DFT results

RuPt in P4/mmm, no. 123 was studied in r2SCAN, where its lowest q = 0 optical phonon frequency ν_opt (minus sign if imaginary) equals 157.1 1/cm.

YAl2BN4 in Pm (on the lattice of ScAl2BN4) was studied in PBE, where its hole eff. mass (directional harmonic avg.) equals 1.944 m_0.

ordered In0.5Al0.5As0.5P0.5 in Pm, no. 6 was studied in PBE, where its mass density equals 4.145 g/cc, its mean distance to the closest neighbouring atom equals 2.463 angstrom, its unit-cell edge length a equals 5.829 angstrom, its unit cell dimension b equals 4.122 angstrom, its unit cell dimension c equals 8.261 angstrom and its conventional unit cell angle β equals 90.03 deg.

Sc3BSn in Pm-3m, no. 221 ([111] axis strained uniaxially by +2%) was studied in LDA, where its lowest q = 0 optical phonon frequency ν_opt (minus sign if imaginary) equals 119.1 1/cm.

InAlO3 in R32 (R32 order with 88% unlike pairs) was studied in SevenNet-0+D3(BJ) (machine-learned potential), where its E − E(R32 order, 75% unlike pairs) equals 22.20 meV/atom.

ordered Sn0.25Ge0.75S in Cmmm, no. 65 was studied in MACE-MPA-0 (machine-learned potential), where its V/N equals 21.5 Å³ per atom.

Within PBE, HfMoO5 in C2 (at 8 GPa) is found to have a V/N of 11.7 Å³ per atom.

As measured, MoN (hexagonal) has a density of 9.2 g/cm³ (298 K). NiAs-type molybdenum mononitride in P63/mmc, no. 194 was studied in PBEsol, where its unit-cell edge length a equals 2.827 angstrom, its unit cell dimension c equals 5.639 angstrom, its mass density equals 9.356 g/cc, its mean distance to the closest neighbouring atom equals 2.157 angstrom, its distance from nitrogen to the closest atom in its first coordination shell equals 2.157 angstrom and its maximum first-shell bond length around nitrogen equals 2.157 angstrom.

ordered Na0.5Li0.5Ge in Imm2, no. 44 was studied in PBE, where its calculated VBM–CBM gap equals 0.00 eV.

Within PBEsol, ZnSnN2 in P-6m2 (remark: doubtful) is found to have an average DOS within approximately ±0.2 eV of the Fermi level of 0.107 states/eV per atom.

Within PBE, KBaAu2Al2 in Cm, no. 8 is found to have a mean distance between the barium site and the 16 closest atoms of 3.669 angstrom.

Within HSE06, beta-MoSi2 in P6222 is found to have a calculated VBM–CBM gap of 0.56 eV.

Within PBE+U, LiFeVF6 in P42nm, no. 102 is found to have a V/N of 11.9 Å³ per atom.

Pb2ZrSnO6 in P4/mmm, no. 123 was studied in PBE, where its unit-cell edge length a equals 4.172 angstrom, its unit cell dimension c equals 8.257 angstrom, its mass density equals 8.323 g/cc and its mean distance to the closest neighbouring atom equals 2.237 angstrom.

InGaZnO4 in R3m (+0.8% biaxial strain in the (0001) plane) was studied in PBE, where its out-of-plane strain normal to (0001) equals -0.758 %.

Within PBEsol, ordered Ga0.2Al0.8Sb in Imm2, no. 44 (-2.25% biaxial strain parallel to (010)) is found to have a strain energy of 10.24 meV/atom and an average of the two in-plane principal stresses (tension taken as positive) of -2.504 GPa.

Ga2AlB3N6 in R3, no. 146 (at 3 GPa) was studied in LDA, where its calculated VBM–CBM gap equals 1.61 eV.

Within Stillinger-Weber (force field), Cd3HgZn2Te6 in P3m1, no. 156 is found to have a bulk modulus B of 47 GPa.

Within HSE06, ordered Mg0.25Cd0.5Zn0.25O in R3m, no. 160 is found to have a calculated Eg^dir of 1.739 eV.

ordered Ba0.5Sr0.5HfO3 in P4/mmm, no. 123 (+1.6% biaxial strain parallel to (110)) was studied in PBEsol, where its unit-cell edge length a equals 5.847 angstrom, its unit cell dimension c equals 4.190 angstrom, its mass density equals 7.863 g/cc, its mean distance to the closest neighbouring atom equals 2.219 angstrom, its distance from oxygen to the closest atom in its first coordination shell equals 2.048 angstrom and its maximum first-shell bond length around oxygen equals 2.109 angstrom.

Within HSE06, ScInAl2O6 in R3 (-1% biaxial strain in the (11-20) plane) is found to have a calculated Eg^dir of 5.263 eV.

hafnium(IV) carbide in P63/mmc, no. 194 was studied in rev-vdW-DF2 (remark: doubtful), where its average band velocity magnitude at EF equals 4.600 10⁵ m/s.

Within PBE+D3(BJ), a two-dimensional crystal of Bi6SSe2Te6 (remark: doubtful) is found to have an ionization potential of 5.40 eV.

ordered BiSbS0.5Te2.5 in Pm, no. 6 ([100] axis strained uniaxially by +3%) was studied in PBE+D3(BJ), where its V/N equals 31.5 Å³ per atom.